Calculated properties

According to HSE06, Gd_In in InTe (indium monotelluride) in Fm-3m (site fraction 1/16) has a net μ_spin per cell of 9.76 μB and a maximum spin magnetic moment on a single atom of 7.220 μB.

At the PBEsol level, Sr_i× in Sr3MoO6 in R-3 (periodic cell with 40 atoms) shows a net μ_spin per cell of 2 μB and a maximum spin magnetic moment on a single atom of 0.442 μB.

At the r²SCAN level, v_I× (site 2 of 3) in CsBe2I5 in C2 (periodic cell with 32 atoms) shows a net μ_spin per cell of 1.004 μB and a maximum spin magnetic moment on a single atom of 0.251 μB.

According to SCAN, Pt_Pb in rock-salt lead selenide (doped with 6.25% platinum) (remark: doubtful) has a net μ_spin per cell of 2 μB and a maximum spin magnetic moment on a single atom of 0.820 μB.

At the SOGGA level, Ir_Cu in spinel GeCu2O4 (site fraction 1/8) (remark: doubtful: the moment doesn't fit the electron count, so bands are partly filled on this k-mesh) shows a net μ_spin per cell of 0.833 μB and a maximum spin magnetic moment on a single atom of 0.519 μB.

At the r²SCAN level, Na substituting for Mg in MgCu2SiS4 in Pmn21 (1 in 4) (remark: doubtful: the moment doesn't fit the electron count, so bands are partly filled on this k-mesh) shows a net μ_spin per cell of 0.845 μB and a maximum spin magnetic moment on a single atom of 0.069 μB.

According to r2SCAN+rVV10, Mo_Nb in ScNbO4 (scandium niobate) in Pnc2 (site fraction 1/4) has a net μ_spin per cell of 1 μB and a maximum spin magnetic moment on a single atom of 0.557 μB.

At the HSE06 level, Sn_In (site 2 of 6) in In6Al2P7Sb in R3m (site fraction 1/18) (remark: doubtful) shows a net μ_spin per cell of 0.000 μB and a maximum spin magnetic moment on a single atom of 0.000 μB.

At the PBEsol+SOC level, a neutral Ti vacancy in Li2BaTiO4 in I-42m (32-atom cell) shows a net μ_spin per cell of 3.997 μB, a maximum spin magnetic moment on a single atom of 0.594 μB and a maximum absolute local orbital moment of 0.004 μB.

At the MS2 level, Sr_Y in Y2WO6 (yttrium oxytungstate) in P42/mnm (site fraction 1/8) (remark: doubtful: the k-mesh, or the interpolation on it, may be too coarse) shows a net μ_spin per cell of 0.930 μB and a maximum spin magnetic moment on a single atom of 0.072 μB.

At the r²SCAN level, v_Li× in LiScPb2O6 in R3 (periodic cell with 40 atoms) shows a net μ_spin per cell of 1 μB and a maximum spin magnetic moment on a single atom of 0.196 μB.

At the optB86b-vdW level, v_Ge× (5-fold site) in ZrTiGe2O8 in Cm (periodic cell with 36 atoms) shows a net μ_spin per cell of 4 μB and a maximum spin magnetic moment on a single atom of 0.703 μB.

At the r²SCAN level, Sn_Mn in B2 NiMn in Pm-3m (site fraction 1/16) (remark: doubtful) shows a net μ_spin per cell of 72.15 μB.

According to TASK, Ni substituting for Zn in ilmenite-type ZnGeO3 in R-3 (1 in 8) has a net μ_spin per cell of 1.999 μB and a maximum spin magnetic moment on a single atom of 1.714 μB.

At the r²SCAN level, N_O (3-fold site) in Mg2WO5 in Cmcm (site fraction 1/30) shows a net μ_spin per cell of 1 μB and a maximum spin magnetic moment on a single atom of 0.627 μB.

At the r2SCAN+D3(BJ) level, v_As× (site 1 of 7) in In4Ga2AlAs7 in Cm (periodic cell with 42 atoms) (remark: doubtful: the moment doesn't fit the electron count, so bands are partly filled on this k-mesh) shows a net μ_spin per cell of 0.875 μB and a maximum spin magnetic moment on a single atom of 0.094 μB.

At the r2SCAN+D3(BJ) level, Cl_i× in InSbCl6 in P312 (periodic cell with 24 atoms) shows a net μ_spin per cell of 1 μB and a maximum spin magnetic moment on a single atom of 0.468 μB.

According to mBEEF, S_F in cubic rubidium hexafluorotitanate in Fm-3m (site fraction 1/24) has a net μ_spin per cell of 1 μB.

At the r2SCAN+rVV10 level, N_O (site 2 of 3) in Sr2HfPbO6 in P21/c (site fraction 1/24) shows a net μ_spin per cell of 1 μB and a maximum spin magnetic moment on a single atom of 0.742 μB.

At the PBEsol level, v_Cd× in Fr2CdSe2 in Ibam (periodic cell with 30 atoms) shows a net μ_spin per cell of 2 μB and a maximum spin magnetic moment on a single atom of 0.223 μB.

According to rVV10, Se_Br (1-fold site) in NbOBr3 (niobium oxytribromide) in P-421m (site fraction 1/24) has a net μ_spin per cell of 1 μB and a maximum spin magnetic moment on a single atom of 0.524 μB.

According to HSE06, Ga_Ni× in UNiGa5 in P4/mmm (periodic cell with 28 atoms) (remark: not the ground state; doubtful) has a net μ_spin per cell of 9.922 μB.

At the PBEsol level, a neutral Ba vacancy (12-fold site) in Ba3Er2O5Cl2 in I4/mmm (24-atom cell) shows a net μ_spin per cell of 14 μB and a maximum spin magnetic moment on a single atom of 2.997 μB.

According to PBEsol+SOC, As_Cu in delafossite ScCuO2 in R-3m (site fraction 1/7) has a net μ_spin per cell of 1.995 μB and a maximum absolute local orbital moment of 0.005 μB.